{"compound": "wurtzite Al₀.₆₇Sc₀.₃₃N with 6.25% Mg on the cation sublattice compensated by V_N on 2.08% of N sites", "system": "stress-free, one quasi-random Al29Sc16Mg3N47 cell, single domain", "method": "HSE06 hybrid DFT", "remark": "the same calculation in r2SCAN+rVV10 missed its lab check", "piezoelectric charge coefficient (d33) [pm/V]": 28.1, "piezoelectric charge coefficient (d31) [pm/V]": -9.7, "piezoelectric charge coefficient (d15) [pm/V]": -2.6, "film piezoelectric modulus d33,f under substrate clamping, along c [pm/V]": 14.74}